Calculated properties

Crystal	Symmetry	Functional	Result
triclinic Ga2Al3SeI9	No. 1	r2SCAN meta-GGA	formation energy -0.70 eV per atom
cubic Li12Mg3Si4	No. 220	r2SCAN meta-GGA	shear modulus 37 GPa